{"formula": "5-layer stack of WS2 in AbA CaC AbA BaB AcA stacking", "case": "anion positions in capital letters, lowest atomic plane first", "xc": "rev-vdW-DF2 with spin-orbit coupling", "remark": "not checked against measurements", "CB edge position (0.53 of the way from the zone centre to K) vs. top vacuum level [eV]": -4.461, "layer 1 character of the conduction-band minimum (bottom layer = 1) [%]": 16, "layer 2 character of the conduction-band minimum (bottom layer = 1) [%]": 47, "layer 3 character of the conduction-band minimum (bottom layer = 1) [%]": 30, "layer 4 character of the conduction-band minimum (bottom layer = 1) [%]": 6, "layer 5 character of the conduction-band minimum (bottom layer = 1) [%]": 1}
{"formula": "5-layer stack of WSe2 in AbA BcB AbA BcB CaC stacking", "case": "anion positions in capital letters, lowest atomic plane first", "xc": "r2SCAN+rVV10", "remark": "not checked against measurements", "CB edge position (0.56 of the way from the zone centre to K) vs. top vacuum level [eV]": -3.878, "layer 1 character of the conduction-band minimum (bottom layer = 1) [%]": 10, "layer 2 character of the conduction-band minimum (bottom layer = 1) [%]": 24, "layer 3 character of the conduction-band minimum (bottom layer = 1) [%]": 39, "layer 4 character of the conduction-band minimum (bottom layer = 1) [%]": 21, "layer 5 character of the conduction-band minimum (bottom layer = 1) [%]": 5}
{"formula": "5-layer stack of MoS2 in AbA BcB CaC AbA BaB stacking", "case": "anion positions in capital letters, lowest atomic plane first", "xc": "HSE06 on r2SCAN+rVV10 geometries", "remark": "not checked against measurements", "E_CBM at K w.r.t. the vacuum above the top surface [eV]": -4.368, "layer 1 character of the conduction-band minimum (bottom layer = 1) [%]": 100, "layer 2 character of the conduction-band minimum (bottom layer = 1) [%]": 0.00, "layer 3 character of the conduction-band minimum (bottom layer = 1) [%]": 0.00, "layer 4 character of the conduction-band minimum (bottom layer = 1) [%]": 0.00, "layer 5 character of the conduction-band minimum (bottom layer = 1) [%]": 0.00}